When a (110)-oriented surface of YbAu2 in I4/mmm, #139 (5.2 Å slab) is calculated with PBEsol, the work function Φ is 3.34 eV.
When a neutral O vacancy (site 2 of 3) in La4Sb3O4 in C2 (33-atom cell, from the pure elements) is calculated with HSE06 (remark: doubtful: it includes the strain energy of another functional's geometry), the formation energy is 5.68 eV.
We ran SOGGA on Cd substituting for In (site 1 of 2) in CrAu12In3 in P4/mmm (1 in 6) and found that its density of electronic states g(E) within roughly 0.4 eV on either side of the Fermi level is 0.383 states/eV per atom, its spin polarisation near the Fermi level is 1.66 %, its total magnetic moment per cell is 8.472 μ_B and its largest atomic spin magnetic moment is 3.641 μ_B.
We ran r2SCAN on substitutional Tl on the In site (site 1 of 2) in In3GaAl2Sb6 in P2, #3 (1 in every 6 substituted) and found that its calculated widest band gap in the vicinity of the Fermi level is 0.426 eV and its calculated occupied-unoccupied gap is 0.426 eV.
We ran r2SCAN on In3Te4 in R-3m, #166 and found that its density of electronic states g(E) within roughly 0.4 eV on either side of the Fermi level is 0.222 states/eV per atom.
We ran r2SCAN on MgCdRh8Zn4Ge2 in I4/mmm and found that its calculated density is 10.23 g/cm³, its mean nearest-neighbor separation is 2.589 Å, its a-axis length is 6.024 Å, its lattice constant c is 12.23 Å, its mean nearest-neighbour (NN) distance of magnesium for a coordination number of 8 is 2.662 Å and its mean nearest-neighbour (NN) distance of cadmium for a coordination number of 8 is 2.692 Å.
When a neutral missing Ti atom in TiP2S6 in R3, #146 (calculated in a cell of 36 atoms) is calculated with r2SCANh, the calculated widest band gap in the vicinity of the Fermi level is 1.226 eV, the total magnetic moment per cell is 4 μ_B and the largest atomic spin magnetic moment is 0.337 μ_B.
We ran BLYP on the (11-20) surface of CaCuZnAl in R3m (8.5 Å film) and found that its work function Φ is 3.60 eV.
We ran PBEsol+DMFT on the (110) surface of Hf2MnIr in P4/mmm (4.5 Å film) and found that its calculated bandgap is 0.00 eV.
When AgCuAl2Te4 in I-42m, #121 is calculated with evGW0@r2SCAN, the calculated bandgap is 1.46 eV.
We ran r2SCAN on BaCaCoNaN in Imma, #74 (remark: doubtful: the cell and its end members may not have kept one structure) and found that its enthalpy of mixing ΔH_mix from the P4/mmm end members Ba2CoNaN and Ca2CoNaN is 51.83 meV atom⁻¹.
When Rb2LiCoCl6 in P-3m1 is calculated with PBEsol (remark: without LO-TO splitting), the ω_max(Γ) is 371 1/cm.
When substitutional Ga on the Al site in Sc3Pt2Al in C2/m, #12 (1 in every 6 substituted) is calculated with PET-MAD-S 1.6 (machine-learned potential), the ΔE_sub is -0.23 eV.
When the (110) surface of K2HgTe2 in C2/m (14.6 Å film) is calculated with PBEsol+D3, the valence band maximum below the vacuum level is 3.48 eV.
When a freestanding sheet of ordered HfS1.5Se0.5 in Pm, #6 (thickness of 2 layers) is calculated with r2SCAN+D3(BJ), the cleavage energy is 0.35 J m⁻².
When a (10-10)-oriented surface of Sr2Cu3Al6 in P-62m, #189 (13.4 Å slab) is calculated with HSEsol+SOC, the density of electronic states g(E) within roughly 0.2 eV on either side of the Fermi level is 0.269 states/eV per atom.